PBEsol run on monoclinic ordered Rb0.5K0.5TlCu2Te2 [C2/m, monoclinic] finished: mean distance from the Cu site to its 3 nearest neighbours = 2.535 Å